r2SCAN+rVV10 on rev-vdW-DF2 geometries predicts that an ordered monolayer of the thiol C6H6S (R-SH → RS* + ½ H2, R = phenyl) on Pd(111) (clean surface) (2-molecule cell, 5.09 molecules/nm²) (remark: this kind of calculation missed its lab check; r2SCAN+rVV10's magnetism here may be an artefact; such changes were mostly too negative) has an overlayer-induced change in work function ΔW of -2.19 eV. rev-vdW-DF2 gives an ordered monolayer of the amine C4H11N (R-NH2 → RNH2*, R = butyl) on bare Nb(110) (4.34 molecules per nm², 1 per cell) (remark: this kind of calculation missed its lab check; such changes were mostly too negative) an overlayer-induced change in work function ΔW of -2.48 eV. optB88-vdW on rev-vdW-DF2 geometries predicts that an ordered monolayer of the thiol C4H10S (R-SH → RS* + ½ H2, R = butyl) on clean RuAl(110) surface (2-molecule cell, 5.32 molecules/nm²) (remark: this kind of calculation missed its lab check; r2SCAN+rVV10's magnetism here may be an artefact; such changes were mostly too negative; noisy by about 0.05 eV) has an overlayer-induced change in work function ΔW of -1.37 eV. BEEF-vdW on rev-vdW-DF2 geometries gives an ordered monolayer of the alcohol C8H18O (R-OH → RO* + H*, R = octyl, H* on a surface anion) on clean rutile SnO2(110) slab (1-molecule cell, 2.33 molecules/nm²) (remark: this kind of calculation missed its lab check; sensitive to the slab's thickness; such changes were mostly too negative) a ΔΦ (vacuum level shift, no band bending) of -1.19 eV. optB88-vdW on rev-vdW-DF2 geometries predicts that an ordered monolayer of the aminosilane C22H49NSi (O-H* + R-SiMe2(NMe2) → O-SiMe2R* + HNMe2, R = octadecyl) on Si(111), with one OH on each top Si atom (2.23 molecules per nm², 2 per cell) (remark: this kind of calculation missed its lab check; such changes were mostly too negative) has a ΔΦ (vacuum level shift, no band bending) of -0.31 eV. optB88-vdW on rev-vdW-DF2 geometries predicts that an ordered monolayer of the amine C12H27N (R-NH2 → RNH2*, R = dodecyl) on Pt(111) (clean surface) (2-molecule cell, 4.28 molecules/nm²) (remark: this kind of calculation missed its lab check; such changes were mostly too negative; noisy by about 0.05 eV) has an overlayer-induced change in work function ΔW of -3.42 eV. rev-vdW-DF2 predicts that an ordered monolayer of the sulfonic acid C6H6O3S (R-SO3H → RSO3* + H*, R = phenyl, H* on a surface anion) on clean MgO(100) surface (2-molecule cell, 3.79 molecules/nm²) (remark: this kind of calculation missed its lab check; such changes were mostly too negative) has a ΔΦ (vacuum level shift, no band bending) of -0.28 eV. rev-vdW-DF2 gives an ordered monolayer of the amine C4H11N (R-NH2 → RNH2*, R = butyl) on bare tetragonal SrTiO3(001), SrO-ended (1-molecule cell, 3.3 molecules/nm²) (remark: this kind of calculation missed its lab check; such changes were mostly too negative) a ΔΦ (vacuum level shift, no band bending) of 0.10 eV. rev-vdW-DF2 gives an ordered monolayer of C6H6O (R-OH → RO* + ½ H2, R = phenyl) on clean TiN(100) surface (2-molecule cell, 3.2 molecules/nm²) (remark: this kind of calculation missed its lab check; such changes were mostly too negative; a ring has leant over, and binds through its carbons) an overlayer-induced change in work function ΔW of 0.88 eV. BEEF-vdW on rev-vdW-DF2 geometries gives an ordered monolayer of the alcohol C10H5F17O (R-OH → RO* + H*, R = 1H,1H,2H,2H-perfluorodecyl, H* on a surface anion) on pristine (1-102) face of the α polymorph of Al2O3 (2-molecule cell, 2.74 molecules/nm²) (remark: this kind of calculation missed its lab check; such changes were mostly too negative) a ΔΦ (vacuum level shift, no band bending) of 0.36 eV. rev-vdW-DF2 predicts that an ordered monolayer of the sulfonic acid C10H5F17O3S (R-SO3H → RSO3* + ½ H2, R = 1H,1H,2H,2H-perfluorodecyl) on Cu(100) (clean surface) (1-molecule cell, 2.63 molecules/nm²) (remark: this kind of calculation missed its lab check; such changes were mostly too negative) has an overlayer-induced change in work function ΔW of 0.09 eV. rev-vdW-DF2 predicts that an ordered monolayer of the phosphonic acid C11H25O3P (R-PO(OH)2 → RPO3H* + H*, R = undecyl, H* on a surface anion) on bare GaN(10-10) (2.43 molecules per nm², 2 per cell) (remark: this kind of calculation missed its lab check; such changes were mostly too negative; protons moved, so the layer isn't quite the equation's product) has a ΔΦ (vacuum level shift, no band bending) of 0.52 eV. rev-vdW-DF2 gives an ordered monolayer of the sulfonic acid C10H5F17O3S (R-SO3H → RSO3* + H*, R = 1H,1H,2H,2H-perfluorodecyl, H* on a surface anion) on clean AlN(10-10) surface (1-molecule cell, 3.24 molecules/nm²) (remark: this kind of calculation missed its lab check; such changes were mostly too negative) a ΔΦ (vacuum level shift, no band bending) of 0.05 eV. r2SCAN+rVV10 on rev-vdW-DF2 geometries gives an ordered monolayer of the phosphonic acid C11H25O4P (R-PO(OH)2 → RPO3H* + H*, R = 11-hydroxyundecyl, H* on a surface anion) on clean rutile TiO2(110) slab (1-molecule cell, 2.61 molecules/nm²) (remark: this kind of calculation missed its lab check; sensitive to the slab's thickness; such changes were mostly too negative) a ΔΦ (vacuum level shift, no band bending) of -0.42 eV. BEEF-vdW on rev-vdW-DF2 geometries gives an ordered monolayer of the sulfonic acid C4H10O3S (R-SO3H → RSO3* + ½ H2, R = butyl) on bare Ir(111) (5.24 molecules per nm², 1 per cell) (remark: this kind of calculation missed its lab check; such changes were mostly too negative) an overlayer-induced change in work function ΔW of -3.44 eV. rev-vdW-DF2 gives an ordered monolayer of the alcohol C4H10O (R-OH → RO* + ½ H2, R = butyl) on bare Rh(111) (4.02 molecules per nm², 1 per cell) (remark: this kind of calculation missed its lab check; such changes were mostly too negative) an overlayer-induced change in work function ΔW of -2.04 eV.